DFT results

TaI5 adsorbed on Al-terminated Al3Ta(110) precovered with 5.7 I per nm², 1.4 nm² cell / rev-vdW-DF2 / net Bader charge on the adsorbate: -0.03 e / work function change on adsorption: -0.22 eV / highest harmonic wavenumber of the adsorbate: 214 cm-1
CH2OH adsorbed on Mo(321) with a precoverage of 1.2 C6H6 nm⁻², simulation cell of 1.67 nm² in the surface plane / rev-vdW-DF2 / net Bader charge on the adsorbate: -0.48 e / work function change on adsorption: -0.07 eV / highest harmonic wavenumber of the adsorbate: 3141 cm-1
SiH3CH3 adsorbed on Si-terminated tetragonal MoSi2(112) precovered with 1.8 C6H6 per nm², 1.65 nm² cell / rev-vdW-DF2 / net Bader charge on the adsorbate: -0.03 e / work function change on adsorption: 0.00 eV / highest harmonic wavenumber of the adsorbate: 3013 cm-1
CNH2 adsorbed on Al-terminated D023-ZrAl3(110) / rev-vdW-DF2 / net Bader charge on the adsorbate: -1.10 e / work function change on adsorption (one adsorbate per 1.47 nm²): -0.58 eV / highest harmonic wavenumber of the adsorbate: 3423 cm-1
atomically adsorbed chlorine on Ni-covered NiSi2(111) (Si-terminated, initial Ni coverage 15.6 per nm²), simulation cell of 1.15 nm² in the surface plane / rev-vdW-DF2 / net Bader charge on the adsorbate: -0.51 e / work function change on adsorption: 0.20 eV / highest harmonic wavenumber of the adsorbate: 202 cm-1
OH/IrSi(011) (b < a < c setting, Si-terminated) with 15.3 Si/nm² preadsorbed, simulation cell of 1.57 nm² in the surface plane / rev-vdW-DF2 (remark: the layer is metastable) / net Bader charge on the adsorbate: -0.82 e / work function change on adsorption: -0.10 eV / highest harmonic wavenumber of the adsorbate: 3680 cm-1
Ir(cyclo[C(CH2CH2)CHCHCHCH])(chd) adsorbed on Ir(100), chd: 1,3-cyclohexadiene / rev-vdW-DF2 (remark: an adsorbate's ring lies on the surface, and has nearly left its metal; some starts fell apart, so it may be short-lived) / net Bader charge on the adsorbate: -0.24 e / work function change on adsorption (one adsorbate per 1.86 nm²): -1.16 eV / highest harmonic wavenumber of the adsorbate: 3097 cm-1
Si2Cl6 on the (111) face of fluorinated bixbyite Y2O3 with 3.1 bridging F/nm², intact molecule, surface coverage 0.52 nm^-2 / r2SCAN+rVV10 (remark: at best metastable, as a reacted form is lower in r2SCAN+rVV10) / net Bader charge on the adsorbate: -0.04 e / vacuum level shift on adsorption: 0.76 eV